{"compound": "tetragonal intermetallic PtNiCu2", "space_group": "I4/mmm, No. 139", "system": "rhodium substitutional on nickel (RhNi), 1 in 8", "method": "BEEF-vdW", "remark": "doubtful: it includes the strain energy of another functional's geometry", "energy of substitution [eV]": 0.32}
{"compound": "orthorhombic intermetallic NbWMo4(100)", "space_group": "Cmm2, No. 35", "system": "6.3 Å film", "method": "r²SCAN+SOC", "calculated bandgap [eV]": 0.00}
{"compound": "tetragonal Na2AgPO4(100)", "space_group": "I-42m, No. 121", "system": "12.1 Å film", "method": "HSEsol", "calculated bandgap [eV]": 2.14}
{"compound": "InGaB2As4", "space_group": "P1", "system": "(010) surface, 9.2 Å film", "method": "GGA-PBEsol", "electron affinity [eV]": 4.54}